First-principles data

r2SCAN meta-GGA run on Cu [Fm-3m], V-O pair (V on Cu's site and interstitial O), 108-site supercell, 1.76 Å apart, sharing 3 host neighbours, O beside 3 Cu finished: minimum O-Cu distance = 1.86 angstrom